First-principles data

| compound | system | method | remark | result |
|---|---|---|---|---|
| one Si atom on free-standing graphene with a hole left by removing the six carbons of one ring | where it lands | rev-vdW-DF2 on r2SCAN+rVV10 geometries | the spin state depends on the k-mesh | net spin moment 0.00 μB; size of the largest atomic moment that opposes the main one (in its PAW sphere) 0.52 μB; size of the largest atomic moment (in its PAW sphere) 0.52 μB |
| an O vacancy near the interface of nitrided SiO2 on Si0.75Ge0.25(110) strained to Si | 3.4 Å into the amorphous SiO2 from interface 1, at a site bonded to 2 Si | HSE06 | one site in one model | net spin moment (charge state +1) 1 μB; shortest distance across the vacancy, Si-Si (charge state +1) 3.81 Å; largest Hirshfeld spin of one atom, on Si (charge state +1) 0.62 μB |
| N_O defect near the interface between amorphous HfO$_{2}$ and the amorphous InGaZn$_{4}$O$_{7}$ beneath it | 1.9 Å into the amorphous InGaZn4O7 from interface 2, at a site bonded to 1 Ga + 1 In + 2 Zn | HSE06 | one site in one model | net spin moment (charge state -1) 0.00 μB; length of the N atom's shortest bond, to Ga (charge state -1) 1.877 Å; intrinsic atomic orbital (IAO) charge of the N atom (charge state -1) -1.27 e |
| O-vacancy defect close to the Al$_{2}$O$_{3}$ (amorphous)/ZnO(11$\bar{2}$0) heterointerface | 2.4 Å into the ZnO from interface 2, at a site bonded to 4 Zn | HSE06 | one site in one model | net spin moment (charge state 0) 0.00 μB; shortest distance across the vacancy, Zn-Zn (charge state 0) 2.70 Å |
| Mg_Al at an interfacial Al dangling bond with three N back-bonds in Si$_{3}$N$_{4}$ on the polar faces of Al$_{0.25}$Ga$_{0.75}$N | 0.7 Å into the Al0.25Ga0.75N from interface 1, the metal face, (0001), of Al0.25Ga0.75N against Si3N4 | HSE06 | one site in one model | net spin moment (charge state -2) 0.00 μB; length of the Mg atom's shortest bond, to N (charge state -2) 2.022 Å; intrinsic atomic orbital (IAO) charge of the Mg atom (charge state -2) 1.54 e |
| vacant N site near the boundary between non-crystalline Al$_{2}$O$_{3}$ and non-crystalline Si$_{3}$N$_{4}$ | 5.2 Å into the amorphous Si3N4 from interface 2, at a site bonded to 3 Si | HSE06 | one site in one model | net spin moment (charge state -3) 0.00 μB; shortest distance across the vacancy, Si-Si (charge state -3) 2.35 Å |
| near-interfacial O_i defect in an a-Al$_{2}$O$_{3}$/a-InGa$_{3}$Zn$_{2}$O$_{8}$ stack | 5.8 Å into the amorphous InGa3Zn2O8 from interface 1, bonded to 1 O at charge +2, bonded to 1 Ga + 2 In + 1 Zn at charge -2 | HSE06 | one site in one model; the defect moves or rebonds away from this site; its depth differs with its charge | net spin moment (charge state -2) 0.00 μB; length of the O atom's shortest bond, to Ga (charge state -2) 1.899 Å; intrinsic atomic orbital (IAO) charge of the O atom (charge state -2) -0.91 e |
| V_N near the Al$_{0.5}$Ga$_{0.5}$N/GaN(0001) interface, with the Al$_{0.5}$Ga$_{0.5}$N pseudomorphic | 0.9 Å into the GaN from interface 2, the N face, (000-1), of GaN against Al0.5Ga0.5N, at a site bonded to 1 Al + 3 Ga | HSE06 | one site in one model | net spin moment (charge state -1) 0.00 μB; shortest distance across the vacancy, Ga-Ga (charge state -1) 2.66 Å |
| 1H-WS$_{2}$ monolayer (free-standing) with two nearest-possible S vacancies on opposite faces, plus one P atom | at the transition state for passing through | rev-vdW-DF2 on r2SCAN+rVV10 geometries | bonds of the sheet break open | net spin moment 1 μB |
| interstitial H near the interface of Al2O3 on cation-terminated In0.5Ga0.5As(001) | 0.1 Å into the amorphous Al2O3 from interface 1, the upper cation-terminated (001) face of In0.5Ga0.5As against Al2O3, bonded to 1 O at charge +1, bonded to 1 O at charge -1 | HSE06 | one site in one model | net spin moment (charge state +1) 0.00 μB; length of the H atom's shortest bond, to O (charge state +1) 0.975 Å; intrinsic atomic orbital (IAO) charge of the H atom (charge state +1) 0.41 e |
| O vacancy near the amorphous SiO$_{2}$/β-Ga$_{2}$O$_{3}$($\bar{2}$01) interface | 5.7 Å into the amorphous SiO2 from interface 1, at a site bonded to 2 Si | HSE06 | one site in one model | net spin moment (charge state +1) 1 μB; shortest distance across the vacancy, Si-Si (charge state +1) 3.04 Å; largest Hirshfeld spin of one atom, on Si (charge state +1) 0.33 μB |
| Si vacancy near the Si$_{3}$N$_{4}$/Si(111) interface | 1.7 Å into the Si from interface 1, at a site bonded to 4 Si | HSE06 | one site in one model; the defect moves or rebonds away from this site | net spin moment (charge state +2) 0.00 μB; shortest distance across the vacancy, Si-Si (charge state +2) 3.09 Å |
| oxygen at an interstitial site near the junction of orthorhombic-phase Hf$_{0.5}$Zr$_{0.5}$O$_{2}$(100) and amorphous SiO$_{2}$ | 5.6 Å into the orthorhombic Hf0.5Zr0.5O2 from interface 2, bonded to 2 Hf + 1 O at charge 0, bonded to 2 Hf + 1 Zr at charge -2 | HSE06 | one site in one model | net spin moment (charge state 0) 0.00 μB; length of the O atom's shortest bond, to O (charge state 0) 1.420 Å; intrinsic atomic orbital (IAO) charge of the O atom (charge state 0) -0.39 e |
| sulfur-vacancy–nitrogen complex near the interface of amorphous-HfO$_{2}$-capped monolayer MoS$_{2}$ | 1.5 Å into the monolayer MoS2 from interface 1 | HSE06+D3(BJ) | one site in one model | net spin moment (charge state +1) 0.00 μB; length of the N atom's shortest bond, to Mo (charge state +1) 1.963 Å; intrinsic atomic orbital (IAO) charge of the N atom (charge state +1) -0.57 e |
| an N vacancy near the interface of Si3N4 on the polar faces of GaN | 1.8 Å into the amorphous Si3N4 from interface 2, the N face, (000-1), of GaN against Si3N4, at a site bonded to 3 Si | HSE06 | one site in one model | net spin moment (charge state -1) 0.00 μB; shortest distance across the vacancy, Si-Si (charge state -1) 2.44 Å |
| interstitial O defect in the near-interface region of an Al$_{2}$O$_{3}$/4H-SiC(0001) stack | 0.4 Å into the amorphous Al2O3 from interface 2, the C face, (000-1), of 4H-SiC against Al2O3, bonded to 3 Si at charge +2, bonded to 2 Al + 1 C at charge -2 | HSE06 | one site in one model; the defect moves or rebonds away from this site; its depth differs with its charge | net spin moment (charge state +1) 1 μB; length of the O atom's shortest bond, to Si (charge state +1) 1.738 Å; intrinsic atomic orbital (IAO) charge of the O atom (charge state +1) -0.79 e; largest Hirshfeld spin of one atom, on C (charge state +1) 0.39 μB |